Simulation summary

Compound & System & Theory & Remark & Result \\
\hline
bare Co(0001) slab & reaction HfCp(NMe2)3 → C11H22HfN3* + H* (by C-H scission; HfCp(NMe2)3 = (cyclopentadienyl)tris(dimethylamido)hafnium), surface cell area 0.84 nm², p = 10 Pa & transition-state theory on optB88-vdW//r²SCAN+rVV10 & r2SCAN+rVV10 missed its lab check on sticking probabilities; assumes that the H is carried off; crowded by its periodic images & log10 of the net rate per site in s⁻¹ at 150 °C, ignoring competing reactions 4.1; log10 of the net rate per site in s⁻¹ at 250 °C, ignoring competing reactions 4.1; log10 of the net rate per site in s⁻¹ at 350 °C, ignoring competing reactions 4.0; log10 of the net rate per site in s⁻¹ at 450 °C, ignoring competing reactions 4.0 \\
SiOCH model surface of methylated a-SiO$_{2}$ (2.8 Si-CH$_{3}$/nm², 1.4 OH/nm²) & reaction O-[C3H9Si]* + MoCl5 → O-MoCl4* + [C3H9Si]Cl at a full inhibitor layer of (dimethylamino)trimethylsilane (bound by SiMe3(NMe2) + H* → SiC3H9* + C2H7N; 0.7 per nm²), surface cell area 1.45 nm², p = 10 Pa & transition-state theory on optB88-vdW//r²SCAN+rVV10 & not checked against measurements; one patch of a glass that a learned potential made; the slab may have a lower form; with estimated vibrations & log10 of the net rate per site in s⁻¹ at 250 °C, ignoring competing reactions -12.2; log10 of the net rate per site in s⁻¹ at 400 °C, ignoring competing reactions -9.7; log10 of the net rate per site in s⁻¹ at 550 °C, ignoring competing reactions -8.0 \\
a-Si$_{3}$N$_{4}$ with 4.3 NH$_{2}$/nm² and 4.3 NH/nm² & reaction Mo(CO)6 → Mo(CO)5* + CO at a full inhibitor layer of methanesulfonic acid (bound by MeSO3H + NH2* → CH3SO3* + NH3; 3.4 per nm²), less one molecule per cell,, surface cell area 1.16 nm², p = 10 Pa & transition-state theory on ωB97M-V//r²SCAN+rVV10 & not checked against measurements; its edge-sharing tetrahedra may be unusually reactive; one patch of a glass that a learned potential made; the slab has a lower form; with estimated vibrations & log10 of the net rate per site in s⁻¹ at 150 °C, ignoring competing reactions -9.5; log10 of the net rate per site in s⁻¹ at 250 °C, ignoring competing reactions -7.8; log10 of the net rate per site in s⁻¹ at 350 °C, ignoring competing reactions -6.6 \\
bare Ru(0001) slab & reaction HfCl4 → HfCl3* + Cl* at a full inhibitor layer of aniline (bound by aniline → C6H6N* + ½ H2; 1.9 per nm²), less one molecule per cell,, surface cell area 1.57 nm², p = 10 Pa & transition-state theory on optB88-vdW//r²SCAN+rVV10 & not checked against measurements; the product can fall back, so it assumes a further step that takes 1 s; with estimated vibrations & log10 of the net rate per site in s⁻¹ at 150 °C, ignoring competing reactions -5.1; log10 of the net rate per site in s⁻¹ at 250 °C, ignoring competing reactions -4.0; log10 of the net rate per site in s⁻¹ at 350 °C, ignoring competing reactions -3.3 \\
a-Al$_{2}$O$_{3}$ (7.2 OH/nm²) & reaction Ru(tmm)(CO)3 → Ru(tmm)(CO)2* + CO (Ru(tmm)(CO)3 = tricarbonyl(trimethylenemethane)ruthenium) at a full inhibitor layer of (dimethylamino)trimethylsilane (bound by SiMe3(NMe2) + H* → SiC3H9* + C2H7N; 2.7 per nm²), less one molecule per cell,, surface cell area 1.11 nm², p = 10 Pa & transition-state theory on rev-vdW-DF2//r²SCAN+rVV10 & not checked against measurements; one patch of a glass that a learned potential made; the slab has a lower form; with estimated vibrations & log10 of the net rate per site in s⁻¹ at 150 °C, ignoring competing reactions -15.7; log10 of the net rate per site in s⁻¹ at 250 °C, ignoring competing reactions -12.8; log10 of the net rate per site in s⁻¹ at 350 °C, ignoring competing reactions -10.8 \\
a-HfO$_{2}$ (6.7 OH/nm²) & reaction C3H9OSi* + H2O → C3H10OSi + OH* at a full inhibitor layer of (dimethylamino)trimethylsilane (bound by SiMe3(NMe2) + H* → SiC3H9* + C2H7N; 2.5 per nm²), surface cell area 1.19 nm², p = 10 Pa & transition-state theory on HSE06-D3(BJ)//r²SCAN+rVV10 & r2SCAN+rVV10 missed its lab check on layers' densities and losses; one patch of a glass that a learned potential made & log10 of the net rate per site in s⁻¹ at 150 °C, ignoring competing reactions -1.7; log10 of the net rate per site in s⁻¹ at 250 °C, ignoring competing reactions -1.3; log10 of the net rate per site in s⁻¹ at 350 °C, ignoring competing reactions -1.0; log10 of the net rate per site in s⁻¹ at 450 °C, ignoring competing reactions -0.8 \\
bare Cu(111) slab & reaction RuO4 → RuO3* + O* at a full inhibitor layer of acetic acid (bound by AcOH → C2H3O2* + ½ H2; 6.7 per nm²), less one molecule per cell,, surface cell area 1.48 nm², p = 10 Pa & transition-state theory on optB88-vdW//r²SCAN+rVV10 & not checked against measurements; the inhibitors move aside, over an unknown barrier; the product can fall back, so it assumes a further step that takes 1 s; with estimated vibrations & log10 of the net rate per site in s⁻¹ at 150 °C, ignoring competing reactions -13.8; log10 of the net rate per site in s⁻¹ at 250 °C, ignoring competing reactions -11.0; log10 of the net rate per site in s⁻¹ at 350 °C, ignoring competing reactions -9.2 \\
bare W(110) slab & reaction Si(nPr)(OMe)3 → C6H15O3Si* + H* (by C-H scission; Si(nPr)(OMe)3 = trimethoxy(propyl)silane), surface cell area 1.13 nm², p = 10 Pa & transition-state theory on rev-vdW-DF2//r²SCAN+rVV10 & this method missed its lab check on sticking probabilities; other bonds change too; the adsorbed molecule has a nearly broken bond; with estimated vibrations & log10 of the net rate per site in s⁻¹ at 150 °C, ignoring competing reactions 4.3; log10 of the net rate per site in s⁻¹ at 250 °C, ignoring competing reactions 4.3; log10 of the net rate per site in s⁻¹ at 350 °C, ignoring competing reactions 4.2; log10 of the net rate per site in s⁻¹ at 450 °C, ignoring competing reactions 4.2 \\
TiN (100), bare & reaction Ru(dmbd)(CO)3 → RuC9H10O3* (in which its C bonds to the surface's N; Ru(dmbd)(CO)3 = tricarbonyl(2,3-dimethylbutadiene)ruthenium), surface cell area 1.16 nm², p = 10 Pa & transition-state theory on rev-vdW-DF2//r²SCAN+rVV10 & this method missed its lab check on sticking probabilities; the product can fall back, so it assumes a further step that takes 1 s & log10 of the net rate per site in s⁻¹ at 150 °C, ignoring competing reactions -4.5; log10 of the net rate per site in s⁻¹ at 250 °C, ignoring competing reactions -6.7; log10 of the net rate per site in s⁻¹ at 350 °C, ignoring competing reactions -8.3; log10 of the net rate per site in s⁻¹ at 450 °C, ignoring competing reactions -9.4 \\
bare Mo(110) slab & reaction Mo(cht)(CO)3 → Mo(cht)(CO)2* + CO* (Mo(cht)(CO)3 = tricarbonyl(cycloheptatriene)molybdenum) at a full inhibitor layer of (dimethylamino)trimethylsilane (bound by SiMe3(NMe2) → SiC5H14N* + ½ H2; 2.0 per nm²), less one molecule per cell,, surface cell area 1.54 nm², p = 10 Pa & transition-state theory on r²SCAN+rVV10 & not checked against measurements; from a constrained structure, not a true saddle; the product can fall back, so it assumes a further step that takes 1 s; with estimated vibrations & log10 of the net rate per site in s⁻¹ at 150 °C, ignoring competing reactions 0.9; log10 of the net rate per site in s⁻¹ at 250 °C, ignoring competing reactions 0.9; log10 of the net rate per site in s⁻¹ at 350 °C, ignoring competing reactions 0.8 \\
wurtzite CoO(0001) with 5.7 bridging OH per nm² (a model of native cobalt oxide) & reaction [C5H7O2]* + MoCl5 → Cl* + [C5H7O2]MoCl4* at a full inhibitor layer of acetylacetone (enol) (bound by Hacac + OH* → C5H7O2* + H2O; 2.8 per nm²), surface cell area 1.40 nm², p = 10 Pa & transition-state theory on rev-vdW-DF2//r²SCAN+rVV10 & not checked against measurements; from a constrained structure, not a true saddle; its electronic state is in doubt; the product can fall back, so it assumes a further step that takes 1 s; this method nearly closes the oxide's gap; with estimated vibrations & log10 of the net rate per site in s⁻¹ at 250 °C, ignoring competing reactions -12.7; log10 of the net rate per site in s⁻¹ at 400 °C, ignoring competing reactions -9.8; log10 of the net rate per site in s⁻¹ at 550 °C, ignoring competing reactions -7.9 \\